Simulation summary

compound & space group & theory & result \\
\hline
ZnGaPS & R3m & r2SCAN+rVV10 & mass density 4.16 g/cm³; crystal binding energy relative to isolated atoms 3.55 eV atom⁻¹ \\
orthorhombic Sc2TeSe2 & Immm, orthorhombic & r2SCAN's bands fitted to HSE06's (with spin-orbit coupling) & Eg of the adopted band structure in HSE06 with spin-orbit interaction 1.27 eV \\
Sr3CuFe2O8 & Pmm2 & r2SCAN+U & mass density 5.53 g/cm³; energy relative to competing phases 22 meV/atom; density of states at the Fermi level 0.10 per eV per atom \\
Sc4O & I41/amd & r2SCAN+rVV10 & mass density 3.38 g/cm³; energy relative to competing phases 76 meV/atom; crystal binding energy relative to isolated atoms 5.18 eV atom⁻¹; density of states at the Fermi level 0.50 per eV per atom \\